amorphous InGaZnO4, In atom (bonded to 5 O; to 6 O without the defect; 2.42 Å from the defect) at an O vacancy (charge +2; the missing O was bonded to 1 In, 1 Ga and 2 Zn; nearest metals Ga at 2.0 Å, Zn at 2.1 Å, Zn at 2.2 Å, In at 2.4 Å and Ga at 3.5 Å); r2SCAN (remark: not checked against measurements; a learned potential made the glass; without the cell's charged background, about 0.2 eV higher per unit of positive charge; with the core hole its sign may differ); initial-state indium 1s core-electron binding energy minus its mean value in the film without defects 0.16 eV; defect-induced initial-state shift in the In 1s binding energy of the same atom 0.32 eV